Simulation summary

Task: estimate the r2SCAN meta-GGA result for a Co interstitial defect in ZnO (lowest-energy state along the hop path) (remark: a rival form or path lies close; a doubtful electronic state; not checked against measurements).
Answer: relaxation volume at charge +2, Fermi level at the top of the valence band 13.8 Å³ and V_rel (q = +2, E_F = CBM) 17.1 Å³